acetone adsorbed on TiN(111), with a full layer of NH in the places of the next N, molecular adsorption, coverage 1.08 nm⁻²
functional: r2SCAN+rVV10
remark: an idealized termination
net Bader charge on the adsorbate: -0.02 e
work function change on adsorption: -0.04 eV

ion-pair production in the gas phase (e + ZnClBr → ZnBr⁺ + Cl⁻ + e)
functional: r2SCAN-D4//ωB97X-D3(BJ)
remark: not checked against measurements
thermochemical threshold energy at 0 K: 9.64 eV

NiAl (CsCl prototype), Σ3 (112)[11̄0] symmetric tilt GB, B interstitial, one segregated atom for every 0.80 nm² of boundary
functional: DFT (PBEsol)
remark: not checked against measurements
Rice-Wang change in the work of separation per solute atom (negative if embrittling) (solute at its most stable site on either fracture surface): -0.50 eV

InGaZnO₄ (amorphous), O atom (bonded to 2 In, 1 Ga and 1 Zn; 3.93 Å from the defect) at an O vacancy (charge +2; the missing O was bonded to 2 In and 1 Zn; nearest metals In at 2.0 Å, In at 2.1 Å, Zn at 2.8 Å, Zn at 3.5 Å and Ga at 3.6 Å)
functional: DFT (r2SCAN)
remark: not checked against measurements; a learned potential made the glass; includes a lasting rearrangement of the glass; without the cell's charged background, about 0.2 eV higher per unit of positive charge; with the core hole its sign may differ
initial-state O 1s binding-energy shift (relative to its element's mean in the defect-free film): -0.56 eV
initial-state O 1s binding-energy shift (relative to the same atom without the defect): -0.20 eV

one Li atom on free-standing monolayer h-BN with a six-atom hole (one ring)
functional: rev-vdW-DF2 on r2SCAN+rVV10 geometries
remark: the same calculation in r2SCAN+rVV10 missed its lab check
binding energy (at its deepest site, against the free atom, positive if bound): 3.50 eV
energy relative to an adatom on the pristine sheet (at its deepest site): -3.32 eV

non-crystalline Ga-Zn oxide of metal composition Ga:Zn = 1:1, O atom (bonded to 1 Ga and 2 Zn; 3.88 Å from the defect) at an O vacancy holding two H (charge +2; as one H on metal and a hydroxyl; the missing O was bonded to 2 Ga and 1 Zn; nearest metals Ga at 1.7 Å, Ga at 2.1 Å, Zn at 2.2 Å, Zn at 3.3 Å and Zn at 3.5 Å)
functional: DFT (r2SCAN)
remark: not checked against measurements; a learned potential made the glass; without the cell's charged background, about 0.2 eV higher per unit of positive charge; with the core hole its sign may differ
initial-state O 1s binding-energy shift (relative to its element's mean in the defect-free film): 0.05 eV
initial-state O 1s binding-energy shift (relative to the same atom without the defect): 0.12 eV

gas-phase reaction Sn(OEt)4 + H2S → Sn(OEt)3(SH) + EtOH
functional: r2SCAN-D4//PBE0-D3(BJ)
remark: not checked against measurements; the barrier from the reactants' complex may be much higher
activation enthalpy at 298 K (one step, from separated reactants): -15.9 kJ/mol

zinc blende SiGe, Ta on the Si site (Ta_Si), ordered alloy, total magnetic moment 0 μB for q = +1 and 1 μB for q = 0, metastable configuration for q = +1
functional: HISS
mass-weighted displacement ΔQ between the charge states (+1/0): 0.80 amu^½ Å
largest displacement of an atom between the charge states (+1/0): 0.02 Å

H_i defect in amorphous In-Ga oxide, cation ratio In:Ga = 1:1, 180-atom cell, configuration 2, Fermi energy at the conduction band edge, ½H₂ reference
functional: HSE06 (relaxed in HSE06)
remark: a learned potential made the glass; not checked against measurements
formation energy at the most stable site (charge +1): -1.06 eV
formation energy at the most stable site (charge -1, counting only the hydride at -1): 0.99 eV

scission of surface-bound CHCHCCCH into surface-bound CHCHC and CHC on the Ni/Si termination of NiSi(111)
functional: r2SCAN+rVV10//rev-vdW-DF2
remark: not checked against measurements
reaction energy (each species adsorbed separately): 0.39 eV

unsupported (100) nanosheet comprising 6 cationic layers of orthorhombic Pca21-Hf₀.₅Zr₀.₅O₂, +1.5% in-plane biaxial strain, no adsorbates, polar axis along [001], Hf and Zr on alternating planes
functional: one-shot HSE06 on r2SCAN+rVV10 orbitals and geometries
remark: not checked against measurements; it may have no barrier to the lower form; only metastable; the k-mesh can miss a band edge
ionisation energy (polarization's positive face): 8.03 eV
ionisation energy (polarization's negative face): 8.20 eV
electron affinity (polarization's positive face): 2.95 eV
electron affinity (polarization's negative face): 3.13 eV
computed band gap (counting any surface states): 5.07 eV

ZrSi in #63, Cl substituting for Si in an off-center position
functional: DFT (r2SCAN)
remark: not checked against measurements
formation energy relative to that of Cl's most stable site (extreme Zr-rich limit, where a native defect costs no energy): 0.00 eV
formation energy relative to that of Cl's most stable site (extreme Si-rich limit, where a native defect costs no energy): 1.38 eV
formation energy relative to that of Cl's most stable site (chemical potentials midway between their two extremes): 0.00 eV

W((CH3)3CN)2(N(CH3)2)2 adsorbed on W(110)
functional: optB88-vdW//rev-vdW-DF2
remark: the same calculation in rev-vdW-DF2 missed its lab check on binding energies
harmonic free energy of adsorption at 10 Pa (200 °C): -2.76 eV
harmonic free energy of adsorption at 10 Pa (300 °C): -2.36 eV
harmonic free energy of adsorption at 10 Pa (400 °C): -1.96 eV

the aqueous cleavage of the Si-O bond of Si(CH3)(OCH3)(CH2OC(O)(C(CH3)(=CH2)))-OCH3 by OH⁻, 3 further explicit waters, etchant at 1 mol/L, associative path
functional: LC-ωPBE-D3(BJ)/SMD//B3LYP-D4
remark: this method missed its lab check; the change with temperature is unreliable
log10 of the Eyring rate per bond in s⁻¹ (80 °C, 1 mol/L of etchant): 1.7

pristine CoSi₂(111) terminated by a complete Si–Co–Si triple layer, F atom (bonded to Si of the surface; one of 2 alike) of reacted MoF6 (split into F4Mo (on Co and Si) and 2 × F (on Si)), adsorption density 0.91 nm⁻²
functional: r2SCAN ΔSCF on r2SCAN+rVV10 geometries
remark: its lab check passed, but had no case like this; other products may be lower
core-level F 1s binding energy (from the Fermi level, calibrated to one measured line): 684.68 eV

low-density non-crystalline SiO₂, one Ar atom, energetically preferred site in one glass model, centered 3.52 Å from the nearest atom of the unperturbed network, closest approach Ar–O at 3.52 Å
functional: r2SCAN on r2SCAN+rVV10 geometries
remark: not checked against measurements; the glass is a bond-switching model
solution energy (from the free gas, negative if bound): -0.08 eV

Si-doped tetragonal HfO₂ (P42/nmc) with 18.8% of the cation sites substituted, stress-free, Hf₂₆Si₆O₆₄ SQS supercell, one configuration
functional: r2SCAN+rVV10
remark: the tetragonal cell is distorted, and is tetragonal only on average
volume per cation site: 32.35 Å³

gas-phase electron-impact dissociative ionization SiCl₃(OSiH₃) + e⁻ → Cl⁺ + SiCl₂(OSiH₃) + 2e⁻
functional: CCSD(T)//ωB97X-D3(BJ)
remark: not checked against measurements
thermochemical threshold energy at 0 K: 17.73 eV

pre-reactive complex of the abstraction Ga(C₂H₅)₃ + OH → Ga(C₂H₄)(C₂H₅)₂ + H₂O in the gas phase, spin-1/2 state
functional: ωB97X-D3(BJ)
entropy at 298 K and 1 bar relative to the separated reactants: -123.3 J/(mol K)
Ga-O distance (additional bond between the two reactants): 1.82 Å
Ga-O Mayer bond order (additional bond between the two reactants): 1.07
total Hirshfeld charge on the first reactant's atoms: 0.29 e
net spin population on the first reactant's atoms: 0.97

[Zn(C₂H₃O₂)(H₂O)₅]+ in aqueous media, octahedral, singlet, ligand bound by 1 carboxyl O; ligand, in any protonation state: acetate
functional: B3LYP-D4/C-PCM with no outer waters
highest harmonic wavenumber: 3828 cm-1

(001)-oriented monoclinic HfO₂ on amorphous SiO₂, O atom (bonded to 4 Hf at 2.12 to 2.63 Å; 2.6 Å from the defect's centre; 2.6 Å into the monoclinic HfO2 from the interface) at an O vacancy (charge -1; spin moment 1 μB; 1.5 Å into the monoclinic HfO2 from the interface) in a stack
functional: PBEsol ΔSCF on HSE06 geometries
remark: atoms' shifts narrowly missed their lab check; one small model of the interface
initial-state part of the O 1s shift (relative to the same atom without the defect): -0.15 eV
final-state (screening) part of the O 1s shift (relative to the same atom without the defect): -0.15 eV

gas-phase dissociative ionization e⁻ + SiF3(OSiMe3) → SiF3 + OSiMe3⁺ (rearranged) + 2 e⁻
functional: PBE0-D3(BJ)//ωB97X-D3(BJ)
remark: not checked against measurements
thermochemical threshold energy at 0 K: 12.05 eV

HfN in #225, Mn diffusing by the vacancy mechanism, occupying the N lattice site, associated with a missing N atom
functional: PBEsol on r2SCAN geometries
remark: not checked against measurements
solute-vacancy binding energy (positive if they attract): 0.10 eV

polar orthorhombic (Pca21) Hf₀.₅Zr₀.₅O₂ with Y on 3.12% of the cation sites and Ta on 3.12% of the cation sites, zero pressure, single Hf₁₅Zr₁₅YTaO₆₄ SQS realization, lowest switching path found with all atoms free to move independently, 32 f.u.
functional: DFT (r2SCAN)
remark: not checked against measurements
switching barrier: 52.1 meV per formula unit

amorphous TiO₂ with 4.1 OH per 100 Å² of surface, reaction O-H* + TiCl4 → O-TiCl3* + HCl at a full inhibitor layer of aniline (bound by aniline + OH* → C6H6N* + H2O; 2.7 per nm²), less one molecule per cell,, 1.46 nm² periodic slab, gas held at 10 Pa
functional: transition-state theory on r2SCAN+rVV10
remark: not checked against measurements; one patch of a glass that a learned potential made; with estimated vibrations
Arrhenius activation energy of the reaction from the adsorbed state (250 °C): 0.97 eV
log10 of the prefactor of the reaction from the adsorbed state in s⁻¹ (250 °C): 13.1
log10 of the rate constant of the reaction from the adsorbed state in s⁻¹ (250 °C): 3.7
log10 of the reverse rate constant in s⁻¹ (250 °C): 12.1
Arrhenius activation energy of desorption of the gaseous product (250 °C): 0.29 eV
log10 of the prefactor of desorption of the gaseous product in s⁻¹ (250 °C): 15.2

gas-phase reaction MoI → Mo + I
functional: CCSD(T)//PBE0-D3(BJ)
bond dissociation enthalpy at 298 K: 249.7 kJ/mol

hydroxylated (1̄11) face of monoclinic-phase HfO₂ bearing 2.3 terminal and 2.3 bridging OH groups per square nanometer, surface Hf atom (bonded to 6 O, and to N of the adsorbate; 1.8 Å below the adsorbate-free surface's top heavy atom; one of 2 alike) beside the adsorbed product of the step O-Hf(NMe2)3* + O3 → O-Hf(NMe2)2(NMeCH2-OOOH)* (earlier: Hf(NMe2)4 binds at O-H and loses NMe2 as HNMe2), adsorption density 0.76 nm⁻²
functional: r2SCAN ΔSCF on r2SCAN+rVV10 geometries
remark: its lab check passed, but had no case like this; the product may have lower forms; less sure for a transition metal in a compound
core-level Hf 4f7/2 binding-energy shift (relative to the substrate's own line): 0.04 eV
initial-state part of the Hf 4f7/2 shift (relative to the substrate's own line): 0.07 eV
final-state (screening) part of the Hf 4f7/2 shift (relative to the substrate's own line): -0.03 eV

gas-phase dissociation YCl3(OMe2)⁺ → YCl3 + Me2O⁺
functional: ωB97M-V//ωB97X-D3(BJ)
remark: not checked against measurements
dissociation energy at 0 K: 1.34 eV

gas-phase reaction LaCp3(PH3) → LaCp3 + PH3
functional: a collision-limit estimate on PBE0-D3(BJ)
remark: not checked against measurements
log10 of an upper bound on the high-pressure rate constant in s⁻¹ (200 °C): 11.6
log10 of an upper bound on the high-pressure rate constant in s⁻¹ (300 °C): 12.5

Hf₀.₅Zr₀.₅O₂ + 6.25 at.% Al (cation basis), orthorhombic Pbca, antipolar, with 1.56% of O sites empty to balance the dopant charge, on a (111) polar-phase template at -1% epitaxial strain, in its own energetically favored orientation, one Hf₁₅Zr₁₅Al₂O₆₃ quasirandom configuration
functional: r2SCAN+rVV10
remark: not checked against measurements
shortest edge of the pseudocubic cell: 4.978 Å
middle edge of the pseudocubic cell: 5.032 Å
longest edge of the pseudocubic cell: 5.199 Å

4H-SiC in #186, Y on the C site (Y_C), Wyckoff 2a site, 4-fold coordinated by Si, mean neighbour distance 1.89 Å
functional: DFT (r2SCAN)
distance from the Y atom to its nearest neighbour, Si (charge +2): 2.34 Å
displacement of the Y atom from the lattice site (charge +2): 0.97 Å
distance from the Y atom to its nearest neighbour, Si (charge +1): 2.36 Å
displacement of the Y atom from the lattice site (charge +1): 0.95 Å
distance from the Y atom to its nearest neighbour, C (charge -1): 2.42 Å
displacement of the Y atom from the lattice site (charge -1): 0.94 Å

gas-phase dissociative ionization e⁻ + VMe → V + CH3⁺ + 2 e⁻
functional: B2GP-PLYP-D3(BJ)//ωB97X-D3(BJ)
remark: not checked against measurements; a ground state's spin is unsure
thermochemical threshold energy at 0 K: 11.86 eV